Relaxed structures from a DFT study of NiCl2 adsorbed on Si-terminated NiSi2(111) precovered with 6.1 I per nm²

They can include metastable forms and reference structures, such as a clean host or a free molecule. Learned potentials proposed many of the starting structures, and made any amorphous part.

A slab (Cl2I7Ni37Si72), relaxed in rev-vdW-DF2 with the first 54 atoms held:
118
Lattice="11.5344 0 0 -5.7672 9.9891 0 0 0 27.5" pbc="T T F"
Si 0 2.22 6
Si 3.845 2.22 6
Si 7.69 2.22 6
Si -1.922 5.55 6
Si 1.922 5.55 6
Si 5.767 5.55 6
Si -3.845 8.879 6
Si 0 8.879 6
Si 3.845 8.879 6
Ni 1.922 1.11 6.785
Ni 5.767 1.11 6.785
Ni 9.612 1.11 6.785
Ni 0 4.44 6.785
Ni 3.845 4.44 6.785
Ni 7.69 4.44 6.785
Ni -1.922 7.769 6.785
Ni 1.922 7.769 6.785
Ni 5.767 7.769 6.785
Si 0 0 7.57
Si 3.845 0 7.57
Si 7.69 0 7.57
Si -1.922 3.33 7.57
Si 1.922 3.33 7.57
Si 5.767 3.33 7.57
Si -3.845 6.659 7.57
Si 0 6.659 7.57
Si 3.845 6.659 7.57
Si 1.922 1.11 9.139
Si 5.767 1.11 9.139
Si 9.612 1.11 9.139
Si 0 4.44 9.139
Si 3.845 4.44 9.139
Si 7.69 4.44 9.139
Si -1.922 7.769 9.139
Si 1.922 7.769 9.139
Si 5.767 7.769 9.139
Ni 0 0 9.924
Ni 3.845 0 9.924
Ni 7.69 0 9.924
Ni -1.922 3.33 9.924
Ni 1.922 3.33 9.924
Ni 5.767 3.33 9.924
Ni -3.845 6.659 9.924
Ni 0 6.659 9.924
Ni 3.845 6.659 9.924
Si 0 2.22 10.709
Si 3.845 2.22 10.709
Si 7.69 2.22 10.709
Si -1.922 5.55 10.709
Si 1.922 5.55 10.709
Si 5.767 5.55 10.709
Si -3.845 8.879 10.709
Si 0 8.879 10.709
Si 3.845 8.879 10.709
Si -1.895 3.316 12.303
Si 1.942 3.312 12.291
Si 5.796 3.315 12.296
Si 0.02 6.647 12.295
Si -3.814 6.653 12.302
Si 3.871 6.654 12.291
Si -5.742 9.972 12.305
Si -1.902 9.962 12.303
Si 1.949 9.97 12.304
Ni 0.025 2.204 13.035
Ni 3.868 2.194 13.014
Ni 7.718 2.204 13.038
Ni -1.894 5.533 13.045
Ni 1.944 5.54 13.008
Ni 5.797 5.545 13.02
Ni 0.03 8.859 13.046
Ni 3.872 8.864 13.04
Ni -3.826 8.865 13.061
Si 5.788 1.094 13.828
Si 9.641 1.093 13.842
Si 0.037 4.43 13.848
Si 3.869 4.423 13.798
Si 7.709 4.431 13.832
Si 1.946 1.099 13.858
Si 1.95 7.744 13.857
Si -1.897 7.754 13.851
Si 5.788 7.752 13.874
Si 3.889 2.151 15.449
Si 1.999 5.516 15.449
Si 0.046 2.199 15.5
Si 7.739 2.191 15.501
Si -1.859 5.524 15.516
Si 5.822 5.532 15.459
Si 0.056 8.832 15.519
Si 3.887 8.85 15.505
Si -3.823 8.856 15.542
Ni 3.939 4.355 16.016
Ni 1.967 1.11 16.125
Ni 5.819 1.072 16.081
Ni 9.66 1.085 16.096
Ni 0.079 4.411 16.108
Ni 7.741 4.414 16.084
Ni -1.883 7.747 16.106
Ni 1.993 7.72 16.124
Ni 5.778 7.72 16.15
Si 5.81 3.301 16.942
Si -1.866 3.309 16.974
Si -3.801 6.621 16.984
Si 0.062 6.621 16.985
Si -5.728 9.97 16.994
Si -1.872 9.971 16.985
Si 1.972 9.957 16.973
Si 1.979 3.348 17.083
Si 3.869 6.602 17.141
Ni 3.472 4.709 18.299
Cl 5.751 3.332 19.049
Cl 1.946 3.27 19.287
I 7.695 0.037 19.44
I -1.896 3.327 19.445
I 7.679 6.606 19.449
I 0.05 0.027 19.465
I 3.883 0.1 19.454
I 0.054 6.618 19.452
I 3.859 6.636 19.878

A slab (Cl2I7Ni37Si72), relaxed in rev-vdW-DF2 with the first 54 atoms held:
118
Lattice="11.5344 0 0 -5.7672 9.9891 0 0 0 27.5" pbc="T T F"
Si 0 2.22 6
Si 3.845 2.22 6
Si 7.69 2.22 6
Si -1.922 5.55 6
Si 1.922 5.55 6
Si 5.767 5.55 6
Si -3.845 8.879 6
Si 0 8.879 6
Si 3.845 8.879 6
Ni 1.922 1.11 6.785
Ni 5.767 1.11 6.785
Ni 9.612 1.11 6.785
Ni 0 4.44 6.785
Ni 3.845 4.44 6.785
Ni 7.69 4.44 6.785
Ni -1.922 7.769 6.785
Ni 1.922 7.769 6.785
Ni 5.767 7.769 6.785
Si 0 0 7.57
Si 3.845 0 7.57
Si 7.69 0 7.57
Si -1.922 3.33 7.57
Si 1.922 3.33 7.57
Si 5.767 3.33 7.57
Si -3.845 6.659 7.57
Si 0 6.659 7.57
Si 3.845 6.659 7.57
Si 1.922 1.11 9.139
Si 5.767 1.11 9.139
Si 9.612 1.11 9.139
Si 0 4.44 9.139
Si 3.845 4.44 9.139
Si 7.69 4.44 9.139
Si -1.922 7.769 9.139
Si 1.922 7.769 9.139
Si 5.767 7.769 9.139
Ni 0 0 9.924
Ni 3.845 0 9.924
Ni 7.69 0 9.924
Ni -1.922 3.33 9.924
Ni 1.922 3.33 9.924
Ni 5.767 3.33 9.924
Ni -3.845 6.659 9.924
Ni 0 6.659 9.924
Ni 3.845 6.659 9.924
Si 0 2.22 10.709
Si 3.845 2.22 10.709
Si 7.69 2.22 10.709
Si -1.922 5.55 10.709
Si 1.922 5.55 10.709
Si 5.767 5.55 10.709
Si -3.845 8.879 10.709
Si 0 8.879 10.709
Si 3.845 8.879 10.709
Si -1.888 3.326 12.302
Si 1.943 3.319 12.295
Si 5.792 3.321 12.291
Si -3.818 6.646 12.305
Si 0.021 6.637 12.302
Si 3.87 6.643 12.303
Si -5.738 9.976 12.304
Si -1.905 9.969 12.29
Si 1.949 9.972 12.296
Ni 0.032 2.204 13.046
Ni 3.863 2.206 13.008
Ni 7.723 2.213 13.014
Ni 1.951 5.534 13.045
Ni 5.793 5.536 13.035
Ni -3.819 8.863 13.04
Ni 0.019 8.856 13.02
Ni 3.873 8.862 13.038
Ni -1.901 5.54 13.061
Si 5.793 1.098 13.797
Si 9.636 1.1 13.828
Si 3.871 4.412 13.848
Si 1.939 7.757 13.832
Si 5.796 7.753 13.843
Si 1.958 1.098 13.857
Si 0.026 4.425 13.851
Si 7.711 4.424 13.858
Si -1.897 7.76 13.874
Si 3.912 2.171 15.448
Si 7.771 2.216 15.449
Si 0.069 2.196 15.519
Si -1.892 5.543 15.542
Si 1.975 5.508 15.515
Si 5.808 5.52 15.5
Si 0.042 8.84 15.46
Si -3.799 8.858 15.505
Si 3.894 8.851 15.501
Ni 5.887 1.071 16.015
Ni 2 1.074 16.125
Ni 9.67 1.085 16.081
Ni 0.038 4.417 16.107
Ni 3.908 4.386 16.108
Ni 7.711 4.401 16.126
Ni 1.97 7.739 16.084
Ni 5.813 7.74 16.096
Ni -1.875 7.785 16.15
Si 1.968 9.967 16.941
Si -1.882 3.295 16.985
Si 1.986 3.295 16.985
Si -3.809 6.636 16.994
Si 0.055 6.642 16.984
Si 3.891 6.621 16.974
Si -5.715 9.963 16.973
Si 3.906 0.009 17.141
Si 5.779 3.273 17.084
Ni 5.347 1.3 18.297
Cl 7.682 0.012 19.048
Cl 5.831 3.341 19.288
I 3.862 6.636 19.445
I 0.042 6.695 19.449
I 5.739 9.966 19.44
I 9.546 3.247 19.454
I 1.986 3.304 19.452
I 7.693 6.604 19.466
I 3.874 0 19.877

A slab (Cl2I7Ni37Si72), relaxed in rev-vdW-DF2 with the first 54 atoms held:
118
Lattice="11.5344 0 0 -5.7672 9.9891 0 0 0 27.5" pbc="T T F"
Si 0 2.22 6
Si 3.845 2.22 6
Si 7.69 2.22 6
Si -1.922 5.55 6
Si 1.922 5.55 6
Si 5.767 5.55 6
Si -3.845 8.879 6
Si 0 8.879 6
Si 3.845 8.879 6
Ni 1.922 1.11 6.785
Ni 5.767 1.11 6.785
Ni 9.612 1.11 6.785
Ni 0 4.44 6.785
Ni 3.845 4.44 6.785
Ni 7.69 4.44 6.785
Ni -1.922 7.769 6.785
Ni 1.922 7.769 6.785
Ni 5.767 7.769 6.785
Si 0 0 7.57
Si 3.845 0 7.57
Si 7.69 0 7.57
Si -1.922 3.33 7.57
Si 1.922 3.33 7.57
Si 5.767 3.33 7.57
Si -3.845 6.659 7.57
Si 0 6.659 7.57
Si 3.845 6.659 7.57
Si 1.922 1.11 9.139
Si 5.767 1.11 9.139
Si 9.612 1.11 9.139
Si 0 4.44 9.139
Si 3.845 4.44 9.139
Si 7.69 4.44 9.139
Si -1.922 7.769 9.139
Si 1.922 7.769 9.139
Si 5.767 7.769 9.139
Ni 0 0 9.924
Ni 3.845 0 9.924
Ni 7.69 0 9.924
Ni -1.922 3.33 9.924
Ni 1.922 3.33 9.924
Ni 5.767 3.33 9.924
Ni -3.845 6.659 9.924
Ni 0 6.659 9.924
Ni 3.845 6.659 9.924
Si 0 2.22 10.709
Si 3.845 2.22 10.709
Si 7.69 2.22 10.709
Si -1.922 5.55 10.709
Si 1.922 5.55 10.709
Si 5.767 5.55 10.709
Si -3.845 8.879 10.709
Si 0 8.879 10.709
Si 3.845 8.879 10.709
Si -1.884 3.322 12.303
Si 1.941 3.32 12.3
Si 5.791 3.323 12.296
Si 0.026 6.643 12.296
Si -3.816 6.652 12.305
Si 3.869 6.652 12.302
Si -5.737 9.979 12.303
Si -1.905 9.973 12.291
Si 1.952 9.975 12.292
Ni 3.862 2.207 13.021
Ni 7.726 2.213 13.015
Ni -1.894 5.542 13.047
Ni 1.952 5.541 13.044
Ni 5.792 5.542 13.039
Ni -3.818 8.868 13.04
Ni 0.024 8.859 13.007
Ni 3.875 8.869 13.033
Ni 0.033 2.203 13.059
Si 5.797 1.096 13.797
Si 3.869 4.421 13.832
Si 7.719 4.426 13.829
Si 1.94 7.768 13.848
Si 5.793 7.766 13.843
Si 1.955 1.095 13.874
Si 9.637 1.096 13.856
Si 0.028 4.43 13.85
Si -1.887 7.766 13.86
Si 7.769 2.232 15.45
Si 0.054 2.185 15.539
Si 3.874 2.213 15.459
Si 5.809 5.541 15.504
Si -1.866 5.558 15.524
Si 1.958 5.551 15.515
Si -3.797 8.864 15.505
Si 0.032 8.898 15.451
Si 3.886 8.864 15.495
Ni 5.837 1.166 16.016
Ni 2.005 1.075 16.15
Ni 9.632 1.082 16.124
Ni 0.045 4.418 16.106
Ni 3.887 4.429 16.085
Ni 7.741 4.438 16.082
Ni -1.871 7.788 16.128
Ni 1.953 7.786 16.108
Ni 5.81 7.756 16.096
Si 5.816 3.31 16.941
Si -1.887 3.315 16.982
Si 1.978 3.319 16.983
Si -3.798 6.654 16.976
Si 0.048 6.67 16.987
Si 3.879 6.655 16.974
Si -5.726 9.965 16.995
Si -1.841 9.966 17.145
Si 1.923 9.959 17.086
Ni 5.762 0.588 18.298
Cl 5.824 3.255 19.048
Cl 2.007 9.973 19.288
I 2.023 3.283 19.448
I 9.552 3.252 19.45
I 3.881 6.617 19.445
I 7.702 6.587 19.442
I 0.056 6.662 19.452
I 5.763 9.957 19.468
I -1.859 9.95 19.884

A slab (I7Ni36Si72), relaxed in rev-vdW-DF2 with the first 54 atoms held:
115
Lattice="11.5344 0 0 -5.7672 9.9891 0 0 0 27.5" pbc="T T F"
Si 0 2.22 6
Si 3.845 2.22 6
Si 7.69 2.22 6
Si -1.922 5.55 6
Si 1.922 5.55 6
Si 5.767 5.55 6
Si -3.845 8.879 6
Si 0 8.879 6
Si 3.845 8.879 6
Ni 1.922 1.11 6.785
Ni 5.767 1.11 6.785
Ni 9.612 1.11 6.785
Ni 0 4.44 6.785
Ni 3.845 4.44 6.785
Ni 7.69 4.44 6.785
Ni -1.922 7.769 6.785
Ni 1.922 7.769 6.785
Ni 5.767 7.769 6.785
Si 0 0 7.57
Si 3.845 0 7.57
Si 7.69 0 7.57
Si -1.922 3.33 7.57
Si 1.922 3.33 7.57
Si 5.767 3.33 7.57
Si -3.845 6.659 7.57
Si 0 6.659 7.57
Si 3.845 6.659 7.57
Si 1.922 1.11 9.139
Si 5.767 1.11 9.139
Si 9.612 1.11 9.139
Si 0 4.44 9.139
Si 3.845 4.44 9.139
Si 7.69 4.44 9.139
Si -1.922 7.769 9.139
Si 1.922 7.769 9.139
Si 5.767 7.769 9.139
Ni 0 0 9.924
Ni 3.845 0 9.924
Ni 7.69 0 9.924
Ni -1.922 3.33 9.924
Ni 1.922 3.33 9.924
Ni 5.767 3.33 9.924
Ni -3.845 6.659 9.924
Ni 0 6.659 9.924
Ni 3.845 6.659 9.924
Si 0 2.22 10.709
Si 3.845 2.22 10.709
Si 7.69 2.22 10.709
Si -1.922 5.55 10.709
Si 1.922 5.55 10.709
Si 5.767 5.55 10.709
Si -3.845 8.879 10.709
Si 0 8.879 10.709
Si 3.845 8.879 10.709
Si 0.03 0 12.296
Si -1.904 3.325 12.291
Si 1.948 3.325 12.284
Si 5.787 3.302 12.284
Si -3.821 6.644 12.3
Si 0.031 6.643 12.299
Si 3.887 6.647 12.294
Si -1.899 9.96 12.293
Si 1.956 9.965 12.295
Ni 0.024 2.228 13.034
Ni 3.858 2.188 13.032
Ni 7.714 2.196 13.029
Ni -1.897 5.541 13.05
Ni 1.969 5.545 13.041
Ni 5.802 5.51 13.046
Ni -3.828 8.865 13.045
Ni 0.034 8.858 13.043
Ni 3.888 8.869 13.036
Si 1.935 1.094 13.843
Si 5.788 1.092 13.824
Si 9.643 1.102 13.825
Si 0.036 4.448 13.84
Si 3.877 4.408 13.839
Si 5.796 7.732 13.841
Si 7.731 4.413 13.864
Si -1.899 7.762 13.85
Si 1.962 7.759 13.855
Si 3.86 2.166 15.443
Si 7.717 2.17 15.458
Si 0.029 2.261 15.464
Si -1.882 5.544 15.519
Si 2.009 5.547 15.475
Si 5.825 5.481 15.486
Si 0.054 8.836 15.504
Si -3.825 8.857 15.515
Si 3.925 8.869 15.492
Ni 1.908 1.096 16.11
Ni 5.789 1.066 16.079
Ni 9.666 1.106 16.075
Ni 3.901 4.366 16.105
Ni 7.759 4.375 16.14
Ni 0.072 4.489 16.104
Ni 5.814 7.695 16.101
Ni -1.894 7.768 16.113
Ni 2.01 7.771 16.119
Si 1.953 3.308 16.916
Si 5.826 3.271 16.923
Si 3.861 0.001 16.961
Si 7.746 0.003 16.959
Si -1.835 3.303 16.976
Si -3.796 6.612 16.996
Si 3.895 6.604 16.973
Si 0.063 6.691 16.991
Si 5.782 9.949 16.959
I 3.676 0.484 19.408
I 7.587 0.491 19.394
I -1.239 3.326 19.398
I 3.824 5.964 19.395
I 5.613 9.609 19.402
I 7.765 6.381 19.467
I 0.07 6.977 19.452
